Crystal, Space group, System, Method, Result
ordered In0.5Ga0.5P, "Pmn21, no. 31", under +4.5% shear between [001] and [100], GFN1-xTB (tight binding), energy relative to the unstrained cell 4.057 meV/atom; shear stress 1.197 GPa
MgCd2SeTe2, P3m1, -, GGA-PBE, bulk modulus 38 GPa